HfSeTe, ultrathin sheet, +1.5% biaxial strain in its plane; PBEsol; min. optical phonon freq. at Γ (imag. as negative): 93.48 cm⁻¹
CdSnO3 (cadmium metastannate) (space group C2/m, monoclinic); MACE-MPA-0 (machine-learned potential); min. optical phonon freq. at Γ (imag. as negative): -76.62 cm⁻¹